r2SCAN+rVV10 gives KCaIBr2 in Cmcm an electric field gradient Vzz at Br of -7.45 ×10²¹ V/m², an electric field gradient asymmetry η at the bromine nucleus of 0.45, a magnitude of CQ(Br) of 55.6 MHz and a highest nuclear quadrupole resonance frequency of bromine of 28.7 MHz.

r2SCAN+rVV10 gives Ca6YSe8 in #225 an electric field gradient Vzz at Ca of -0.21 ×10²¹ V/m², an electric field gradient asymmetry η at the calcium nucleus of 0.13, a magnitude of CQ(Ca) of 0.203 MHz, a highest nuclear quadrupole resonance frequency of calcium of 0.043 MHz and an electric field gradient Vzz at Y of 0.00 ×10²¹ V/m².

r2SCAN meta-GGA predicts that Sc4PdAl12 in #229 has an electric field gradient Vzz at Sc of 2.34 ×10²¹ V/m², an electric field gradient asymmetry η at the scandium nucleus of 0.00, a magnitude of CQ(Sc) of 12.4 MHz, a highest nuclear quadrupole resonance frequency of scandium of 2.66 MHz and an electric field gradient Vzz at Pd of 0.00 ×10²¹ V/m².

r2SCAN+rVV10 gives ordered CuGa0.5Al0.5Te2 in #82 an electric field gradient Vzz at Ga of -0.088 ×10²¹ V/m², an electric field gradient asymmetry η at the gallium nucleus of 0.00, a magnitude of CQ(Ga) of 0.366 MHz, a highest nuclear quadrupole resonance frequency of gallium of 0.183 MHz, an electric field gradient Vzz at Al of 0.019 ×10²¹ V/m² and an electric field gradient asymmetry η at the aluminum nucleus of 0.00.

r2SCAN meta-GGA predicts that CaCo2B2 in Fddd has an electric field gradient Vzz at Ca of 2.69 ×10²¹ V/m², an electric field gradient asymmetry η at the calcium nucleus of 0.06, a magnitude of CQ(Ca) of 2.66 MHz, a highest nuclear quadrupole resonance frequency of calcium of 0.569 MHz, an electric field gradient Vzz at Co of -2.28 ×10²¹ V/m² and an electric field gradient asymmetry η at the cobalt nucleus of 0.61.

r2SCAN+rVV10 gives La6Si2BiTe3 in C2/m an electric field gradient Vzz at Si of 0.40 ×10²¹ V/m², an electric field gradient asymmetry η at the silicon nucleus of 0.40, an electric field gradient Vzz at Bi of 5.71 ×10²¹ V/m², an electric field gradient asymmetry η at the bismuth nucleus of 0.23, a magnitude of CQ(Bi) of 58.2 MHz and a highest nuclear quadrupole resonance frequency of bismuth of 9.67 MHz.

r2SCAN+rVV10 predicts that Ba5As3 in #193 has an electric field gradient Vzz at As of 6.25 ×10²¹ V/m², an electric field gradient asymmetry η at the arsenic nucleus of 0.30, a magnitude of CQ(As) of 47.0 MHz and a highest nuclear quadrupole resonance frequency of arsenic of 23.8 MHz.

r2SCAN meta-GGA predicts that Mg4Zn3In in #123 has an electric field gradient Vzz at Mg of 0.09 ×10²¹ V/m², an electric field gradient asymmetry η at the magnesium nucleus of 0.67, a magnitude of CQ(Mg) of 0.441 MHz, a highest nuclear quadrupole resonance frequency of magnesium of 0.123 MHz, an electric field gradient Vzz at In of -0.44 ×10²¹ V/m² and an electric field gradient asymmetry η at the indium nucleus of 0.00.

r2SCAN meta-GGA gives BaMg(CO3)2 in #167 an electric field gradient Vzz at Ba of 2.75 ×10²¹ V/m², an electric field gradient asymmetry η at the barium nucleus of 0.00, a magnitude of CQ(Ba) of 15.7 MHz, a highest nuclear quadrupole resonance frequency of barium of 7.83 MHz, an electric field gradient Vzz at Mg of 0.163 ×10²¹ V/m² and an electric field gradient asymmetry η at the magnesium nucleus of 0.00.

r2SCAN meta-GGA predicts that Pd2PtZn5 in #139 has an electric field gradient Vzz at Pd of 7.66 ×10²¹ V/m², an electric field gradient asymmetry η at the palladium nucleus of 0.00, a magnitude of CQ(Pd) of 122 MHz and a highest nuclear quadrupole resonance frequency of palladium of 36.7 MHz.

r2SCAN meta-GGA gives RhCu6Zn in P-6m2 an electric field gradient Vzz at Rh of 1.74 ×10²¹ V/m², an electric field gradient asymmetry η at the rhodium nucleus of 0.00, an electric field gradient Vzz at Zn of 0.63 ×10²¹ V/m², an electric field gradient asymmetry η at the zinc nucleus of 0.00, a magnitude of CQ(Zn) of 1.86 MHz and a highest nuclear quadrupole resonance frequency of zinc of 0.558 MHz.

r2SCAN meta-GGA gives Hf2V4Cu3C3 in #15 an electric field gradient Vzz at Hf of 14.9 ×10²¹ V/m², an electric field gradient asymmetry η at the hafnium nucleus of 0.24, a magnitude of CQ(Hf) of 1217 MHz and a highest nuclear quadrupole resonance frequency of hafnium of 259 MHz.

r2SCAN meta-GGA gives SmBi2O4Cl in #123 an electric field gradient Vzz at Bi of -23.4 ×10²¹ V/m², an electric field gradient asymmetry η at the bismuth nucleus of 0.00, a magnitude of CQ(Bi) of 239 MHz, a highest nuclear quadrupole resonance frequency of bismuth of 39.8 MHz, an electric field gradient Vzz at O of 7.14 ×10²¹ V/m² and an electric field gradient asymmetry η at the oxygen nucleus of 0.93.

r2SCAN meta-GGA gives apatite-type Ba5(PO4)3F an electric field gradient Vzz at P of 0.29 ×10²¹ V/m², an electric field gradient asymmetry η at the phosphorus nucleus of 0.06, an electric field gradient Vzz at F of 0.118 ×10²¹ V/m² and an electric field gradient asymmetry η at the fluorine nucleus of 0.00.

r2SCAN+rVV10 predicts that TlSrPSe4 in #11 has an electric field gradient Vzz at P of 0.48 ×10²¹ V/m² and an electric field gradient asymmetry η at the phosphorus nucleus of 0.81.

r2SCAN meta-GGA predicts that CeNF in P4/nmm has an electric field gradient Vzz at Ce of 7.37 ×10²¹ V/m², an electric field gradient asymmetry η at the cerium nucleus of 0.00, an electric field gradient Vzz at N of 0.036 ×10²¹ V/m², an electric field gradient asymmetry η at the nitrogen nucleus of 0.00, a magnitude of CQ(N) of 0.018 MHz and a highest nuclear quadrupole resonance frequency of nitrogen of 0.013 MHz.

r2SCAN meta-GGA predicts that PuZn3As3 in #148 has an electric field gradient Vzz at Zn of 1.51 ×10²¹ V/m², an electric field gradient asymmetry η at the zinc nucleus of 0.43, a magnitude of CQ(Zn) of 4.45 MHz, a highest nuclear quadrupole resonance frequency of zinc of 1.29 MHz, an electric field gradient Vzz at As of 4.63 ×10²¹ V/m² and an electric field gradient asymmetry η at the arsenic nucleus of 0.68.

r2SCAN meta-GGA predicts that SrMg2Pt4Ge4 in #121 has an electric field gradient Vzz at Sr of 3.45 ×10²¹ V/m², an electric field gradient asymmetry η at the strontium nucleus of 0.00, a magnitude of CQ(Sr) of 25.5 MHz, a highest nuclear quadrupole resonance frequency of strontium of 4.24 MHz, an electric field gradient Vzz at Mg of -3.04 ×10²¹ V/m² and an electric field gradient asymmetry η at the magnesium nucleus of 0.94.

r2SCAN meta-GGA predicts that Hf5AlPb2 in #140 has an electric field gradient Vzz at Al of 1.40 ×10²¹ V/m², an electric field gradient asymmetry η at the aluminum nucleus of 0.00, a magnitude of CQ(Al) of 4.96 MHz, a highest nuclear quadrupole resonance frequency of aluminum of 1.49 MHz, an electric field gradient Vzz at Pb of 29.4 ×10²¹ V/m² and an electric field gradient asymmetry η at the lead nucleus of 0.89.

r2SCAN+U gives NaBaFeAmO6 in F-43m an electric field gradient Vzz at Na of 0.099 ×10²¹ V/m², an electric field gradient asymmetry η at the sodium nucleus of 0.00, a magnitude of CQ(Na) of 0.250 MHz, a highest nuclear quadrupole resonance frequency of sodium of 0.125 MHz, an electric field gradient Vzz at Ba of 0.84 ×10²¹ V/m² and an electric field gradient asymmetry η at the barium nucleus of 0.00.

r2SCAN+rVV10 predicts that ZrSnSeS3 in #31 has an electric field gradient Vzz at Zr of 5.35 ×10²¹ V/m², an electric field gradient asymmetry η at the zirconium nucleus of 0.10, a magnitude of CQ(Zr) of 22.7 MHz, a highest nuclear quadrupole resonance frequency of zirconium of 6.81 MHz, an electric field gradient Vzz at Sn of 6.03 ×10²¹ V/m² and an electric field gradient asymmetry η at the tin nucleus of 0.12.

r2SCAN+U predicts that spinel Ni3O4 has an electric field gradient Vzz at O of 2.88 ×10²¹ V/m², an electric field gradient asymmetry η at the oxygen nucleus of 0.00, a magnitude of CQ(O) of 1.78 MHz and a highest nuclear quadrupole resonance frequency of oxygen of 0.535 MHz.

r2SCAN meta-GGA predicts that NbWNi14 in P4/mmm has an electric field gradient Vzz at Nb of -0.69 ×10²¹ V/m², an electric field gradient asymmetry η at the niobium nucleus of 0.00, a magnitude of CQ(Nb) of 5.32 MHz, a highest nuclear quadrupole resonance frequency of niobium of 0.887 MHz, an electric field gradient Vzz at W of 0.54 ×10²¹ V/m² and an electric field gradient asymmetry η at the tungsten nucleus of 0.00.

r2SCAN+rVV10 gives KTl2VO4 in #31 an electric field gradient Vzz at K of 2.65 ×10²¹ V/m², an electric field gradient asymmetry η at the potassium nucleus of 0.40, a magnitude of CQ(K) of 3.87 MHz, a highest nuclear quadrupole resonance frequency of potassium of 1.98 MHz, an electric field gradient Vzz at Tl of -15.0 ×10²¹ V/m² and an electric field gradient asymmetry η at the thallium nucleus of 0.73.

r2SCAN+U gives K4TlNp3O12 in #229 an electric field gradient Vzz at K of 0.65 ×10²¹ V/m², an electric field gradient asymmetry η at the potassium nucleus of 0.00, a magnitude of CQ(K) of 0.941 MHz, a highest nuclear quadrupole resonance frequency of potassium of 0.470 MHz and an electric field gradient Vzz at Tl of 0.00 ×10²¹ V/m².

r2SCAN meta-GGA predicts that Ba8SrMg4H in I4/m has an electric field gradient Vzz at Sr of 6.85 ×10²¹ V/m², an electric field gradient asymmetry η at the strontium nucleus of 0.00, a magnitude of CQ(Sr) of 50.6 MHz, a highest nuclear quadrupole resonance frequency of strontium of 8.43 MHz, an electric field gradient Vzz at Mg of 0.40 ×10²¹ V/m² and an electric field gradient asymmetry η at the magnesium nucleus of 0.38.

r2SCAN+rVV10 predicts that ScUTe3 in #63 has an electric field gradient Vzz at Sc of -1.28 ×10²¹ V/m², an electric field gradient asymmetry η at the scandium nucleus of 0.09, a magnitude of CQ(Sc) of 6.84 MHz and a highest nuclear quadrupole resonance frequency of scandium of 1.46 MHz.

r2SCAN meta-GGA predicts that YIrSi2 in #63 has an electric field gradient Vzz at Y of 3.66 ×10²¹ V/m² and an electric field gradient asymmetry η at the yttrium nucleus of 0.32.

r2SCAN meta-GGA gives Zr3Cu4Si2 in #189 an electric field gradient Vzz at Zr of -3.71 ×10²¹ V/m², an electric field gradient asymmetry η at the zirconium nucleus of 0.12, a magnitude of CQ(Zr) of 15.8 MHz, a highest nuclear quadrupole resonance frequency of zirconium of 4.72 MHz, an electric field gradient Vzz at Si of -1.89 ×10²¹ V/m² and an electric field gradient asymmetry η at the silicon nucleus of 0.00.

r2SCAN+rVV10 predicts that BaSrOSe in #29 has an electric field gradient Vzz at Ba of -9.74 ×10²¹ V/m², an electric field gradient asymmetry η at the barium nucleus of 0.51, a magnitude of CQ(Ba) of 55.6 MHz, a highest nuclear quadrupole resonance frequency of barium of 29.0 MHz, an electric field gradient Vzz at Sr of 10.3 ×10²¹ V/m² and an electric field gradient asymmetry η at the strontium nucleus of 0.12.

r2SCAN meta-GGA gives YNiBC in #129 an electric field gradient Vzz at Y of 4.27 ×10²¹ V/m², an electric field gradient asymmetry η at the yttrium nucleus of 0.00, an electric field gradient Vzz at Ni of 3.23 ×10²¹ V/m², an electric field gradient asymmetry η at the nickel nucleus of 0.00, a magnitude of CQ(Ni) of 12.7 MHz and a highest nuclear quadrupole resonance frequency of nickel of 6.33 MHz.

r2SCAN+rVV10 gives Cs4CuO2 in #12 an electric field gradient Vzz at Cu of -11.4 ×10²¹ V/m², an electric field gradient asymmetry η at the copper nucleus of 0.06, a magnitude of CQ(Cu) of 60.6 MHz, a highest nuclear quadrupole resonance frequency of copper of 30.3 MHz, an electric field gradient Vzz at O of 5.66 ×10²¹ V/m² and an electric field gradient asymmetry η at the oxygen nucleus of 0.09.